Calculated properties

formula & space group & system & theory & remark & result \\
\hline
alpha-gallium nitride & - & $\mathrm{Ga_{i}}$-$\mathrm{Mn_{Ga}}$ & HSE06 & Mn_Ga–Ga_i(+2) has rearranged away from the named sites & total magnetic moment in charge state +2 5 Bohr magnetons \\
tetragonal Au$_4$Cr & I4/m & pair of Au_Cr and Cr_Au antisite defects, charge: 0 & r2SCAN & - & energy required to interchange two atoms on nearby lattice sites 0.30 eV \\
orthorhombic SnMg$_2$Se$_4$(121) surface & Pnma & Se (out of 3 Se) termination above 2 Se (out of 3 Se) and Se & r2SCAN+rVV10 & - & surface energy σ 0.53 J m⁻² \\
Sr2TbAlSe5 & Cmc21 & interstitial H, in the growth that favours it most & r2SCAN+rVV10 with HSE06 band edges & - & energy of formation for net charge +1 with the electron chemical potential at the VBM 0.38 eV; energy of formation for net charge 0 with the electron chemical potential at the VBM 2.72 eV; energy of formation for net charge -1 with the electron chemical potential at the VBM 3.69 eV \\